DFT results

Q: What does r2SCAN+rVV10 give for Ag2CdSnTe4 (I-42m, tetragonal)?
A: The compression modulus is 44 GPa.

Task: estimate the derived from AMSET without the carriers' screening of phonons (r2SCAN's bands fitted to HSE06's, with spin-orbit coupling), and from the phonons' Boltzmann equation (r2SCAN+rVV10) result for La3CuGeSe7 (P6_3, hexagonal).
Answer: figure of merit zT at 900 K and optimal electron doping, with κl scaled from its 300 K value 0.59

Task: estimate the G0W0@r2SCAN, with spin-orbit coupling where it matters, at 300 K result for zinc-blende BeTe.
Answer: hole DOS effective mass (G0W0) 0.60 mₑ

Task: estimate the r²SCAN result for SrMo2O4(AsO4)2 (P21/c).
Answer: compression modulus 60 GPa

Task: estimate the HSE06 result for orthorhombic ZnSnN2 (Pna2_1, orthorhombic) (carriers: holes).
Answer: hole mass mh along the lowest-mass direction with the HSE06 hybrid functional 0.95 mₑ, HSE06 hole effective mass along the heaviest direction 1.84 mₑ, assured DOS mass md* for holes from HSE06 1.55 mₑ, hole Fermi surface complexity factor (HSE06) 1.2, assured HSE06 complexity factor for holes 1.2 and minimum vertical separation between the two highest valence bands near the VBM (HSE06) 0.02 eV

Q: What does r²SCAN give for Rh2InSi (Pmmn, orthorhombic)?
A: The compression modulus is 156 GPa.

Q: What does r²SCAN give for BaCrTeO6 (C2)?
A: The heat of formation is -2.1 eV/atom.

Q: What does vdW-DF-cx give for Rh5Cu (P-3m1)?
A: The calculated band gap is 0.0 eV.

Q: What does r²SCAN give for Ba4InTaO8 (Cmmm)?
A: The heat of formation is -3.0 eV/atom.

Q: What does r2SCAN+rVV10 give for a (121)-oriented Cu2InAlSe4 surface (I-4, tetragonal) (remark: may be polar)?
A: The surface energy per unit area is 0.7 J m⁻².

Task: estimate the r²SCAN result for a (021)-oriented SrFeTeO6 surface (C2, monoclinic) (remark: may be polar).
Answer: surface energy per unit area 0.9 J m⁻²

Q: What does r²SCAN give for a (310)-oriented KB6 surface (Pm-3m, cubic)?
A: The surface energy per unit area is 1.6 J m⁻².

Task: estimate the strained cells' stresses (r2SCAN+rVV10) result for SiS2 (P2_1/c, monoclinic).
Answer: input longitudinal modulus for the AMSET calculation 35 GPa

Task: estimate the rev-vdW-DF2 result for Th2SBr2 (R-3m, rhombohedral).
Answer: heat of formation -1.7 eV/atom

Q: What does r²SCAN give for Pd3InSn (Cmcm, orthorhombic)?
A: The net spin moment is 0.0 Bohr magnetons per atom.

Q: What does revTPSS give for ZrNb2C3 (P-3m1, trigonal)?
A: The V/N is 12 Å³/atom.